First-principles data

Within RPBE, Al on the Co site at the Σ11 (113)[1-10] symmetric tilt grain boundary of fluorite-structured CoSi2 (solute coverage 1.07 atoms/nm²) (remark: not checked against measurements) is found to have an E_seg (best site, relative to the matching site in bulk CoSi2, negative if bound) of -0.83 eV.